Computed values

chalcopyrite MgSiAs2, Au atom occupying a Si lattice site (AuSi), substitution level 1/8
functional: DFT (PBEsol)
substitution energy: 2.22 eV

rhombohedral Pd2AgSn4 [No. 166], Ga atom occupying a Sn lattice site (GaSn) (10-fold site), substitution level 1/16
functional: vdW-DF-cx
remark: doubtful: it includes the strain energy of another functional's geometry
substitution energy: 0.02 eV

orthorhombic VCoNi3Si7 [No. 38], Ga atom occupying a Si lattice site (Ga_Si) (site 3 of 5), substitution level 1/14
functional: DFT (PBEsol)
substitution energy: 0.27 eV

willemite-type Zn2GeO4, Al atom occupying a Zn lattice site (AlZn) (site 1 of 2), substitution level 1/12
functional: optB88-vdW
remark: doubtful: it includes the strain energy of another functional's geometry
substitution energy: -2.59 eV

monoclinic Sn2Ge2Si3 [No. 8], Pb atom occupying a Si lattice site (PbSi) (site 4 of 6), substitution level 1/18
functional: DFT (PBEsol)
remark: doubtful: it relaxed to a cell whose proportions differ from the given one's by over 8%
substitution energy: 0.48 eV

hexagonal BaSi2 [No. 191], Ni atom occupying a Si lattice site (NiSi), substitution level 1/24
functional: PET-OMat-S (machine-learned potential)
substitution energy: -0.96 eV

trigonal Ta3TiV2C6 [No. 156], Si atom occupying a C lattice site (Si_C) (site 2 of 6), substitution level 1/24
functional: PET-OMAD-S (machine-learned potential)
substitution energy: 3.55 eV

chalcopyrite AgInS2 [I-42d], Se substituting for In, 1 in 8
functional: r2SCAN meta-GGA
substitution energy: 3.86 eV

monoclinic Sc2In3AlN6 [No. 10], Ge atom occupying an In lattice site (GeIn) (site 1 of 2), substitution level 1/6
functional: SevenNet-l3i5+D3(BJ) (machine-learned potential)
substitution energy: 0.19 eV

Y3Ir2Ga9 [C2/m], In substituting for Ga (8-fold site), 1 in 18
functional: optPBE-vdW
remark: doubtful: it includes the strain energy of another functional's geometry
substitution energy: 0.58 eV

stannite Cu2ZnSiTe4 [No. 121], Sb atom occupying a Cu lattice site (SbCu), substitution level 1/8
functional: PET-OMAD-S (machine-learned potential)
substitution energy: 2.36 eV

zircon-type ZrSiO4, Mo atom occupying a Zr lattice site (MoZr), substitution level 1/6
functional: BEEF-vdW
remark: doubtful: it includes the strain energy of another functional's geometry
substitution energy: 7.33 eV